crystal & space group & system & functional & remark & result \\
\hline
ordered In$_{0.75}$Al$_{0.25}$As & P-43m & substitutional Ru on the In site, alloy with an ordered atomic arrangement & r²SCAN+rVV10 with HSE06 band edges & a further charge may be stable & maximum stable charge state, q$_{max}$ 1 e; lowest stable net charge 0.00 e \\
gaseous InMe(Me-amd) & - & name: (N,N'-dimethylacetamidinato)(methyl)indium & B2GP-PLYP-D3(BJ)//ωB97X-D3(BJ) & not checked against measurements & IE_v 6.43 eV; ionization energy (adiabatic) 5.36 eV; electron affinity (vertical) 0.65 eV; electron affinity (adiabatic) 1.21 eV; VDE (anion) 1.55 eV \\
glassy InGaZnO$_{4}$ & - & O atom (bonded to 2 In and 2 Zn; 2.59 Å from the defect) at an O vacancy holding two H (charge 0; as two H on metals; the missing O was bonded to 3 In and 1 Zn; nearest metals In at 1.8 Å, Zn at 2.0 Å, In at 2.2 Å, In at 2.6 Å and Ga at 3.5 Å) & r2SCAN & such values missed their lab check; a learned potential made the glass; includes a lasting rearrangement of the glass & ¹⁷O NMR quadrupolar coupling parameter C_Q 1.71 MHz; EFG asymmetry parameter η 0.54 \\
tungsten mononitride & Pm-3m & substitutional Si on the W site, chemical potentials bounded by the elemental phases or spontaneous vacancy formation, competing compounds not considered & r2SCAN & not checked against measurements & dissolution energy of Si from bulk Si (W-rich) 2.49 eV; dissolution energy of Si from bulk Si (N-rich) 1.54 eV \\
one Sb atom on free-standing monolayer graphene with a pore from four removed atoms (one C and its three nearest neighbours) edged by 6 atoms each bearing one H & - & - & r²SCAN+rVV10 & not checked against measurements & cross-layer diffusion barrier starting at the landing site 1.09 eV; E$_{b}$ for penetration through the sheet, from the most stable site 1.30 eV \\
gas-phase dissociation ZnCl(OiPr)⁻ → ZnCl⁻ + OiPr & - & - & ωB97M-V//ωB97X-D3(BJ) & not checked against measurements & energy change on dissociation at 0 K 2.19 eV \\
gas-phase reaction MoOF4 + Si(OH)3(Si(OH)3) → MoO(Si(OH)3)F3 + SiF(OH)3 & - & second reactant: a molecular model of an oxygen vacancy, which is an Si-Si bond; surface modeled: silica & transition-state theory with Eckart tunneling on r²SCAN-D4//ωB97X-D3(BJ) (ωB97X-V for some structures) & not checked against measurements; another of the model's groups binds in the highest saddle, which may lie too low & log₁₀ of the rate coefficient in cm³ molecule⁻¹ s⁻¹ at 100 °C in the high-pressure limit -24.2; log₁₀ of the rate coefficient in cm³ molecule⁻¹ s⁻¹ at 200 °C in the high-pressure limit -22.6; log₁₀ of the rate coefficient in cm³ molecule⁻¹ s⁻¹ at 300 °C in the high-pressure limit -21.4; log₁₀ of the rate coefficient in cm³ molecule⁻¹ s⁻¹ at 400 °C in the high-pressure limit -20.6 \\
reaction ZnH(SiH$_{3}$)(g) → Zn(SiH$_{3}$)(g) + H(g) & - & - & CCSD(T)//ωB97X-D3(BJ) & not checked against measurements & bond dissociation energy D_0 3.26 eV \\
the gas-phase dissociation Sn(SiMe3)Cl3⁻ → SnCl3 + SiMe3⁻ & - & - & ωB97M-V//ωB97X-D3(BJ) & not checked against measurements & energy change on dissociation at 0 K 3.82 eV \\
hydroxylated monoclinic HfO2(-111), with 2.3 terminal OH and 2.3 bridging OH per nm² & - & O atom (in C2H6HfO2; bonded to C and Hf, and to Hf of the surface) of the adsorbed product of the step O-H* + O-Hf(OMe)3* → (O)2Hf(OMe)2* + MeOH (earlier: Hf(OMe)4 monomer binds at O-H and loses OMe as MeOH), coverage 0.76 per nm² & HSE06 ΔSCF on r²SCAN+rVV10 geometries & not checked against measurements; the product may have lower forms & O 1s BE shift (ref. O bound to C and Hf in Hf(OMe)4 vapor) -0.44 eV \\
one In atom on a perfect, vacancy-free 1T-ZrS$_{2}$ ML sheet (freestanding) & - & - & HSE06+rVV10 on r²SCAN+rVV10 geometries & the same calculation in r2SCAN+rVV10 missed its lab check; may not be converged & saddle-point energy for permeation relative to the free atom 2.77 eV \\
4H-silicon carbide & - & vacancy-vacancy pair ($\mathrm{V_{C}}$–$\mathrm{V_{C}}$), 4H polytype, charge -1, spin 1/2, on the quasi-cubic site of C and the quasi-cubic site of C, about C1 symmetry, nucleus: Si with 3 C at 1.88 to 1.89 Å, with the most spin & PBEsol on HSE06 geometries & the isotropic part lacks core polarization & ²⁹Si isotropic hf coupling (A$_{xx}$ + A$_{yy}$ + A$_{zz}$)/3 -332 MHz; ²⁹Si anisotropic HFCC A$_{aniso}$ (A∥ = A$_{iso}$ + 2A_aniso) -37.3 MHz \\